First-principles data

Within DFT (PBEsol), RuNi3Rh3Al in R3m is found to have a DOS near E_F (about ±0.2 eV) of 1.331 states/eV per atom.
ordered Mg₀.₂₅Cd₀.₂₅Zn₀.₂₅Hg₀.₂₅Te in #25 was studied in mBJ, where its electron effective mass equals 0.15 m_0.
Within r2SCAN meta-GGA, Ag3AsO4 in C2/c is found to have a hole effective mass m_h* harmonically averaged over directions of 1.737 m_0.
NbBiO₄ in #36 ([100] axis strained by +2%, remaining dimensions unchanged) was studied in DFT (PBEsol) (remark: doubtful), where its electron effective mass equals 0.78 m_0.
Within MACE-MPA-0+D3(BJ) (machine-learned potential), PtZrS₄ in #12 is found to have an average volume per atom of 21 Å³ per atom.
K5CuBi2 in R-3m was studied in r2SCAN meta-GGA (remark: doubtful), where its hole effective mass m_h* harmonically averaged over directions equals 0.920 m_0.
Within WC, InPd in #12 (remark: doubtful: it includes the strain energy of another functional's geometry) is found to have an energy per atom referenced to the CsCl-type structure of -0.080 meV/atom.
ordered NbGa₀.₅Al₁.₅ in #166 was studied in r2SCAN+SOC, where its calculated VBM–CBM gap equals 0.0 eV.
Within BLYP, RhFeBaO₆ in #149 (at p = 4.5 GPa) (remark: doubtful) is found to have a net spin moment of 0.1 μ_B/atom.
C₂H₆N₁₀O₂ in #2 (at p = 1.5 GPa) was studied in GW (G0W0 from HSE06), where its calculated smallest valence-to-conduction band gap at the same k-point equals 6.113 eV.
Within r2SCAN+D3(BJ), ordered In₀.₇₅Ga₀.₂₅S in #8 ((100) in-plane biaxial strain of +1%) is found to have an a-axis length of 16.14 Å, a unit-cell parameter b of 3.829 Å, a lattice parameter c of 6.662 Å, a density of 4.419 g/cm^3, an avg. NN distance r_NN of 2.455 Å and a shortest center-to-vertex distance in the In coordination polyhedron of 2.503 Å.
CdSbO2F in P21/m was studied in rev-vdW-DF2, where its electron effective mass equals 1.11 m_0.